Simulation summary

crystal, symmetry, system, functional, remark, result
2×1-reconstructed Si(100) slab with both atoms of every dimer singly F-terminated, -, "surface F atom (bonded to Si, and to Zr of the adsorbate; level with the adsorbate-free surface's top heavy atom) beside reacted ZrCp(NMe2)3 (split into C9H17FN2Zr (with F from the slab, on F) and C2H6N (on Si)), at a coverage of 0.85/nm²", r2SCAN+rVV10, other products may be lower, internuclear distance of the fluorine-silicon bond 1.63 angstrom; surface–adsorbate F–Zr bond length 2.66 angstrom
the reaction AlF2* → AlF* + F* on Al/Ru-terminated RuAl(110), -, -, harmonic transition-state theory on rev-vdW-DF2, this method missed its lab check on barriers, log10 k_fwd (s⁻¹) at 200 °C 8.3; log10 k_fwd (s⁻¹) at 300 °C 9.1; log10 k_fwd (s⁻¹) at 400 °C 9.7; log10 of the reverse reaction rate per site in s⁻¹ at unit coverages and 300 °C 12.3
amorphous InZnO_x (In/Zn = 1/3), -, "Zn atom (bonded to 3 O; 1.88 Å from the defect) at an O vacancy (charge +2; the missing O was bonded to 4 Zn; nearest metals Zn at 1.5 Å, Zn at 1.9 Å, Zn at 2.8 Å, Zn at 2.9 Å and Zn at 3.0 Å)", LAK on r2SCAN geometries, such values missed their lab check; a learned potential made the glass; includes a lasting rearrangement of the glass, ⁶⁷Zn NMR quadrupolar coupling parameter C_Q 47.2 MHz
rutile SnO₂, No. 136, "Sb-vacancy pair (Sb_Sn–V_Sn), charge -2, spin 1/2, about C1 symmetry, nucleus: Sn with 6 O at 2.06 to 2.07 Å, 3.56 Å from the atom with the most spin", DFT-HSE06, not fully relaxed, net spin within the atom's Voronoi cell -0.001 electrons; spin-up minus spin-down s occupation in the atom's PAW sphere -0.001 electrons; l = 1 component of the spin population in the atom's PAW sphere -0.001 electrons
"initially bare Ge(100), with buckled dimers (p(2×2)), then modified (added HCl: 4.7 per nm²)", -, "recoil ejection of H from the surface, kick along the outward normal to the H atom, which has 1 H-Ge bond to the surface and lies 0.50 Å below the highest atom, 1.28 nm² cell at 0 K", DFT-r2SCAN, -, H–Ge bond length to the surface before the recoil 1.52 angstrom; net atomic charge from Bader analysis of the H atom about to be kicked -0.23 e
bare Cu(111), -, "F atom (bonded to I, and to Cu of the surface; F-I 2.01 Å, F-surface Cu 2.27 Å; one of 2 alike) of intact adsorbed IF5, coverage 1.14 per nm²", PBEsol ΔSCF on r2SCAN+rVV10 geometries, "not checked against measurements; partly dissociated, with a bond stretched by over 18%", "ΔEB(F 1s) + Φ(adsorbate-free surface), relative to the average over 5 F bonded to I in gaseous IF₅ -4.39 eV"
reaction Sc(Me-amd)Cp2* → Sc(cyclo[CCHCHCHCH])(Me-amd)(Cp)* + H* on Al/Sc-terminated Al3Sc(111) precovered with 2.0 Me-amd per nm², -, "2.03 nm² cell, Me-amd: N,N'-dimethylacetamidinate", harmonic transition-state theory on optB88-vdW//rev-vdW-DF2, "the same calculation in rev-vdW-DF2 missed its lab check on clean surfaces' barriers; may be too fast, as any rise to the separated fragments isn't counted", "log10 k_fwd (s⁻¹) at 200 °C 0.6; log10 k_fwd (s⁻¹) at 300 °C 2.5; log10 k_fwd (s⁻¹) at 400 °C 4.0; log10 of the reactive sticking probability at 300 °C, assuming no blocking by the layer -6.9"
pristine Al(111), -, "band of the skeletal bend at C bonded to Al and O (mixed with the skeletal bend at Al bonded to 9 Al and C; motion of the slab's own bonds; one mode per cell) at the reacting site after the step Mo(CO)6 → Mo(CO)5* + CO*, 1.1 nm² surface cell", r2SCAN+rVV10, such values missed their lab check in r2SCAN+rVV10; the product may have lower forms, harmonic frequency ω 302 cm^-1
β-Si3N4(0001) with 6.0 NH2 and 6.0 NH per nm², -, "band of the Si-N stretch of NH2 bonded to Si (mixed with the motion of the slab's own bonds; one mode per cell) at the reacting site after the step N-HfCl3* + N2H4 → N-HfCl2(NHNH2)* + HCl (earlier: HfCl4 binds at N-H and loses Cl as HCl), 1.5 nm² cell", DFT-PBEsol, "not checked against measurements; the product may have lower forms; rough, from few k-points", "infrared band strength per cell, summed over the two in-plane axes 85 km/mol"
"InP(110) slab, initially bare, with N surface coverage of 2.7 atoms per square nanometre", -, 1.47 nm² supercell, r2SCAN+rVV10, "a rebuilt layer, which a real surface needn't reach; from a provisional projection", "baseline mean ICOHP per surviving In–P back bond, prior to modification, surface In that goes on to bond 1 added N -4.46 eV; final-state average ICOHP of the unbroken back bonds to P of surface In atoms having 1 added N neighbors -4.66 eV"
a bilayer of α-In2Se3-type In2S3 (fourfold side up) on α-In2Se3-type In2S3 (fourfold side down) sliding from AbBcA BaCcB to AbBcA CbAaC stacking, -, "under a vertical pressure of 1 GPa, sites lettered from the bottom, anions in capitals", optB86b-vdW, "not checked against measurements; a layer's own planes slip at some shifts, so it may keep its form only by symmetry", "lattice constant a (taken from the isolated layer and kept fixed) 3.882 angstrom; Δ(V_vac,top − V_vac,bottom) -27.9 mV; out-of-plane 2D switchable polarisation (magnitude of ΔPz/2) 0.123 pC/m"
amorphous Ga-Zn oxide (Ga:Zn = 5:1), -, "O atom (bonded to 3 Ga and 1 Zn; 3.98 Å from the defect) at an O vacancy holding two H (charge 0; as two H on metals; the missing O was bonded to 3 Ga; nearest metals Ga at 1.7 Å, Ga at 1.9 Å, Ga at 2.3 Å, Ga at 3.3 Å and Ga at 3.4 Å)", DFT-r2SCAN, such values missed their lab check; a learned potential made the glass, NQCC C_Q for ¹⁷O -3.24 MHz; quadrupole asymmetry parameter η 0.65
"loss of one H atom from adsorbed SiH₃OCH(CH₃)₂ to the Si/Ti-terminated Ti₅Si₃(0001) surface, leaving SiH₂OCH(CH₃)₂* and H*", -, -, rev-vdW-DF2, "this method missed its lab check; the saddle has no imaginary mode on a rigid slab; the program warned about an electronic state; the barrier may be too low, as DFT didn't follow the whole path; it probably has a faster way to split; the saddle is mainly another motion than the bond's breaking", "transition-state level on the energy profile, with the gas-phase reactant as zero -2.64 eV"
non-crystalline InGaZnO₄ formed by cooling at 3 kelvin per picosecond, -, "O atom (neighbours Ga at 1.84 Å (which has 4 O), In at 2.16 Å (4 O), In at 2.19 Å (6 O), In at 2.44 Å (6 O); 2.66 Å from the defect) at an O vacancy (charge +2; the missing O was bonded to 2 In, 1 Ga and 1 Zn; nearest metals Zn at 2.3 Å, Ga at 2.3 Å, In at 2.4 Å, In at 2.4 Å and Zn at 3.7 Å)", r2SCAN with a full core hole, such values missed their lab check; a learned potential made the glass, E_onset(with defect) − E_onset(without defect) for the same atom's O K-edge absorption -0.02 eV; O K-edge XAS centroid shift vs. the same atom in the defect-free structure 0.18 eV
interstitial Rh atom in a-SiO₂ with an OH:Si ratio of 1:6, -, "total cell charge -1, mean over cells of the lowest-energy site", DFT-r2SCAN, the glass is a bond-switching model, QTAIM charge of Rh -0.19 e; total spin magnetic moment 0.0 μB
rhombohedral AlLaO₃, -, "N-N pair (N_O–N_O), charge 0, C1 symmetry, atom: the other of the defect's two N, with 1 N, 1 Al and 2 La as neighbours", DFT-r2SCAN, -, Einstein frequency along the stiffest axis (all other atoms fixed) 655 cm^-1; Einstein-oscillator wavenumber ν̃_E for one atom vibrating along its second-stiffest axis in an otherwise rigid lattice 512 cm^-1; Einstein wavenumber along the softest principal axis (all other atoms fixed) 406 cm^-1